Computed values

low quartz (silica), C substitutional on O, spin-polarized, total moment 1 μB at charge state -1 and 0 μB at charge state -2
functional: r2SCAN + one-dimensional multiphonon theory with HSE06 coupling
remark: one vibration describes it poorly; other routes probably dominate; the repulsion is overstated; such values missed their lab check badly, and real capture can be far faster
direct multiphonon electron capture cross-section at 300 K, charge state -1: 2.4e-24 cm²

bare TiN(100) surface, tricarbonyl(trimethylenemethane)ruthenium adsorbed on a full inhibitor layer of N,N-dimethylaniline (bound by PhNMe2 → C8H10N* + ½ H2; 2.2 per nm²), 1.78 nm² of surface per supercell
functional: r2SCAN+rVV10
remark: not checked against measurements; its electronic state is in doubt
adsorption energy for molecular (undissociated) adsorption, negative if favorable: -0.59 eV

V_N near the Si₃N₄/GaN interface on the polar faces of GaN, N-face (0001̄) GaN/a-Si₃N₄ interface 2, site 4.0 Å into the Si₃N₄, bonded to 3 Si, E_F = E_VBM of GaN, μ from N₂ molecules
functional: HISS
remark: one site in one model; not checked against measurements
formation energy of the defect with charge q = +2: -2.48 eV
formation energy of the defect with charge q = +1: -0.79 eV
formation energy of the defect with charge q = 0: 3.25 eV

MgLu₂Ge₂ (P4/mbm, #127), structure optimized with r2SCAN
functional: r2SCAN+SOC
G/A (ballistic) across (001): 0.285 ×10¹⁵ S/m²
G/A (ballistic) across (100): 0.190 ×10¹⁵ S/m²
G/A (ballistic) across (110): 0.179 ×10¹⁵ S/m²
G/A (ballistic) across (101): 0.271 ×10¹⁵ S/m²
G/A (ballistic) across (111): 0.260 ×10¹⁵ S/m²

MgAl2 (I41/amd), averaged over orientations, single crystal with fully diffuse surfaces
functional: PBEsol + a Boltzmann size-effect model
remark: not checked against measurements; its bulk resistivity comes from a calculation that missed its lab check
resistivity of a 5 nm wide square wire at 295 K: 20.4 uOhm cm
resistivity of a 10 nm wide square wire at 295 K: 13.0 uOhm cm
resistivity of a 20 nm wide square wire at 295 K: 9.23 uOhm cm
resistivity of a 50 nm wide square wire at 295 K: 7.01 uOhm cm

[Si(C₆H₄O₂)₃]²⁻ dissolved in water, octahedral, singlet, ligand bound by 6 phenolic O; ligand, in any protonation state: catecholate
functional: ωB97M-V/SMD//B3LYP-D4 with no outer waters
highest occupied orbital eigenvalue ε_H: -7.431 eV
lowest unoccupied molecular orbital (LUMO) energy (state may be diffuse): 1.044 eV
Gibbs energy of solvation in a continuum solvent: -678.0 kJ mol⁻¹
total dipole moment (COM origin): 0.09 D

Al(CH₃)₃/NiAl(110) adsorption system (Al/Ni-terminated, 3.2 CH₂CHCH₂/nm² preadsorbed), slab area 0.94 × 10⁻¹⁴ cm² per cell
functional: rev-vdW-DF2
remark: this method missed its lab check on clean surfaces; it binds differently on the clean surface
coverage-induced change in adsorption energy from the clean surface (positive if weaker): 0.30 eV

dissociation of PbBr₃ into PbBr₂ and Br in the gas phase
functional: CCSD(T)//ωB97X-D3(BJ)
remark: not checked against measurements
bond strength (BDE, 0 K): 0.74 eV

an isolated pair of neutral S and Sb atoms, lowest electronic state found, positive if the Sb end is positive
functional: scalar-relativistic r2SCAN
dipole at 2 Å internuclear separation: 1.44 D
dipole at 2.2 Å internuclear separation: 2.16 D

ScCl₃···SiH₄ precursor complex on the gas-phase silylation pathway to Sc(SiH₃)Cl₂ + HCl, calculated as a singlet
functional: ωB97X-D3(BJ)
S − S(separated reactants) at 298 K and 1 bar: -109.4 J/(mol K)
bond length d_Sc–H of the additional bond between the two reacting species: 2.09 Å
Mayer bond order of the additional Sc–H bond between the two reactants: 0.23
Σq_Hirshfeld (atoms of reactant 1): -0.19 e

interstitial F in amorphous In-Ga-Zn oxide (In:Ga:Zn = 2:2:1), charge -1, as a fluoride ion, with F bonded to Zn at 2.05 Å, In at 2.25 Å, In at 2.30 Å
functional: r2SCAN
remark: a learned potential made the glass
highest harmonic vibrational frequency of the defect atoms (host fixed): 329 1/cm
q_Bader of that F: -0.80 e

gas-phase dissociation GeH2(iBu) → GeH(iBu) + H
functional: B2GP-PLYP-D3(BJ)//ωB97X-D3(BJ)
remark: not checked against measurements
bond strength (BDE, 0 K): 2.34 eV

monoclinic zirconia, Cu substitutional on Zr, charge -2, spin 1/2, about C1 symmetry, nucleus: O with 1 Cu at 1.91 Å and 2 Zr at 1.99 to 2.11 Å, 1.91 Å from the atom with the most spin
functional: DD-PBE0 on HSE06 geometries
¹⁷O isotropic hyperfine coupling constant: -42.8 MHz
¹⁷O anisotropic hfi parameter (A∥ − a)/2: -10.8 MHz
¹⁷O NQCC: -2.59 MHz
spin-up minus spin-down electron count in the atom's Voronoi cell: 0.061 electrons

amorphous indium gallium zinc oxide (In:Ga:Zn = 2:1:2 in atomic ratio) with interstitial hydrogen, charge +1, H bonded to an O whose neighbours are Ga at 2.04 Å, Ga at 2.07 Å, Zn at 2.13 Å, next O at 2.18 Å from the H
functional: r2SCAN
remark: a learned potential made the glass; this method's wavenumbers just missed their lab check
harmonic ν(O-H): 3613 1/cm
length of the O–H bond: 0.974 Å
H Bader charge: 0.60 e

CH₂CH adsorbate on Ir(111)
functional: RPBE//rev-vdW-DF2
remark: the same calculation in rev-vdW-DF2 missed its lab check; some starts fell apart, so it may be short-lived
formation energy relative to CH₄(g) and H₂(g): 2.14 eV

gas-phase ion-pair dissociation e⁻ + CoCl₂ → CoCl⁺ + Cl⁻ + e⁻
functional: ωB97M-V//ωB97X-D3(BJ)
remark: not checked against measurements
thermodynamic threshold energy at 0 K: 9.32 eV

interstitial O in amorphous In-Ga oxide (In:Ga = 1:2), at a site where it rests at charge 0 as a peroxide ion, with O bonded to Ga at 1.95 Å, In at 2.18 Å, and O bonded to In at 2.14 Å, In at 2.15 Å
functional: HSE06
remark: a learned potential made the glass; not checked against measurements, and a related check on crystals missed; the RPA puts such levels lower in energy; one site in one model; includes a lasting rearrangement of the glass
E_CBM - E(0/2−): 0.97 eV

Cu (copper) (Fm3̄m, #225), Ta-B pair (Ta on Cu's site and interstitial B), separated by 2.44 Å, 3 host atoms adjacent to both, 6 Cu around B, 108-site supercell
functional: r2SCAN
nearest B–Cu separation: 1.94 Å

atomic H adsorbed on Rh(111)
functional: r2SCAN+rVV10//rev-vdW-DF2
remark: the same calculation in rev-vdW-DF2 missed its lab check; the slab's lower magnetic state isn't used
reaction energy of formation from gaseous H₂: -0.64 eV

MoO₂ adsorbate on Mo(321)
functional: optB88-vdW//rev-vdW-DF2
remark: the same calculation in rev-vdW-DF2 missed its lab check on binding energies
ΔG of adsorption at 200 °C and a pressure of 10 Pa, harmonic adsorbate model: -6.10 eV
ΔG of adsorption at 300 °C and a pressure of 10 Pa, harmonic adsorbate model: -5.80 eV
ΔG of adsorption at 400 °C and a pressure of 10 Pa, harmonic adsorbate model: -5.51 eV

dissociation of VI₄ into VI₃ and I in the gas phase
functional: ωB97M-V//ωB97X-D3(BJ)
remark: not checked against measurements; unsure, as CCSD(T) disagrees
bond strength (BDE, 0 K): 1.38 eV

F-decorated Si dangling-bond defect (two Si-Si back bonds, one Si-O back bond) close to the Si(001)-HfO₂ interface, 0.6 Å from the bottom HfO₂/Si(001) interface (interface 2), on the Si side
functional: HSE06
remark: one site in one model; shallow levels aren't counted; a lower structure may be missing
q for all E_F within the Si band gap: 0.00 e

Al on Hf's site in a stack of amorphous HfO2 between Ru(0001) electrodes, 2.6 Å from the electrode's outer plane at interface 1, at a site bonded to 5 O + 3 Ru, 10.5×10¹³ per cm²
functional: r2SCAN
remark: one site in one model; includes another atom's leaving its site; includes a wider rearrangement of the stack; not checked against measurements
formation energy at the electrode's Fermi level, against fcc Al and hcp Hf: 1.44 eV

hydroxylated m-HfO₂(1̄11) with 2.3 terminal and 2.3 bridging OH groups per nm², band of the skeletal bend at C bonded to C and two O (mixed with the skeletal bend at C bonded to C and three F; the lower in wavenumber of 2 such; one mode per cell) at the reacting site after the step OH* + CF3COOH → O2CCF3* + H2O, computational cell 1.3 nm² in area
functional: PBEsol
remark: such values missed their lab check in r2SCAN+rVV10; the product may have lower forms
ω_harm: 775 1/cm

GaAs (gallium arsenide), P substitutional on Ga, spin-polarized, total moment 0 μB at charge state +2 and 1 μB at charge state +1
functional: HISS
remark: such values missed their lab check
E(q = +2, R_eq of q = +1) − E(q = +2, R_eq of q = +2): 0.22 eV
electron–phonon coupling strength (Huang–Rhys factor) in charge state +2, from the geometry of charge state +1: 11
effective phonon energy at charge +2, +2/+1 configuration coordinate: 19 meV
E(q = +1, R_eq of q = +2) − E(q = +1, R_eq of q = +1): 0.21 eV
electron–phonon coupling strength (Huang–Rhys factor) in charge state +1, from the geometry of charge state +2: 11
effective phonon energy at charge +1, +2/+1 configuration coordinate: 18 meV

glassy InGaZnO₄, O atom (bonded to 2 In and 2 Zn; 3.11 Å from the defect) at an O vacancy holding two H (charge 0; as two H on metals; the missing O was bonded to 3 In and 1 Zn; nearest metals Zn at 1.9 Å, In at 2.2 Å, In at 2.2 Å, In at 2.3 Å and Zn at 3.0 Å)
functional: r2SCAN
remark: not checked against measurements; a learned potential made the glass; with the core hole its sign may differ
initial-state O 1s core-level binding energy shift relative to the O average in the defect-free film: 0.47 eV
initial-state O 1s core-level shift (CLS) from the same atom's binding energy in the pristine structure: 0.02 eV

gaseous HNEtMe, name: ethylmethylamine
functional: ωB97M-V//ωB97X-D3(BJ)
N 2p contribution to the orbital from which the electron is removed in vertical ionisation: 71 %
H 1s contribution to the orbital from which the electron is removed in vertical ionisation: 19 %
N 2s contribution to the orbital from which the electron is removed in vertical ionisation: 5 %
C 2p contribution to the orbital from which the electron is removed in vertical ionisation: 5 %
root-mean-square (RMS) radius of the orbital from which the electron is removed in vertical ionization: 1.4 Å

the gas-phase dissociation SbEt2 → SbEt + C2H5
functional: CCSD(T)//ωB97X-D3(BJ)
remark: not checked against measurements
bond strength (BDE, 0 K): 2.08 eV

amorphous oxide of In and Ga in the atomic ratio 2:1, O atom (bonded to 2 In and 1 Ga; 2.82 Å from the defect) at an O vacancy holding one H (charge +1; as H on metal; the missing O was bonded to 2 In and 1 Ga; nearest metals Ga at 1.9 Å, In at 2.0 Å, In at 2.1 Å, Ga at 3.4 Å and In at 3.6 Å)
functional: r2SCAN
remark: not checked against measurements; a learned potential made the glass; without the cell's charged background, about 0.2 eV higher per unit of positive charge; with the core hole its sign may differ
initial-state O 1s core-level binding energy shift relative to the O average in the defect-free film: -0.59 eV
initial-state O 1s core-level shift (CLS) from the same atom's binding energy in the pristine structure: 0.04 eV

amorphous TiO2 with 4.1 OH per nm², reaction O-H* + HfCl4 → O-HfCl3* + HCl at a full inhibitor layer of bis(dimethylamino)dimethylsilane (bound by SiMe2(NMe2)2 + H* → SiC4H12N* + C2H7N; 2.0 per nm²), 1.46 nm² cell, gas at 10 Pa
functional: transition-state theory on r2SCAN+rVV10
remark: not checked against measurements; from a constrained structure, not a true saddle; one patch of a glass that a learned potential made; the products lie above the transition state; the separated products may be too high; with estimated vibrations
log10 of the site-normalised net rate (s⁻¹) at 150 °C, parallel reactions not considered: 3.1
log10 of the site-normalised net rate (s⁻¹) at 250 °C, parallel reactions not considered: 3.8
log10 of the site-normalised net rate (s⁻¹) at 350 °C, parallel reactions not considered: 3.6

loss of Cl⁻ from gaseous HfCl₂⁻ to give HfCl
functional: ωB97M-V//ωB97X-D3(BJ)
remark: not checked against measurements
dissociation energy D_0: 2.93 eV

Ru(0001) (clean surface), H2 adsorbed on a full inhibitor layer of butanal (bound by butanal → C4H7O* + ½ H2; 3.8 per nm²), 1.57 nm² of surface per supercell
functional: rev-vdW-DF2//r2SCAN+rVV10
remark: r2SCAN+rVV10 missed its lab check on layers' densities and losses; includes a rearrangement of the surface; the adsorbed molecule has a nearly broken bond
adsorption energy for molecular (undissociated) adsorption, negative if favorable: -0.19 eV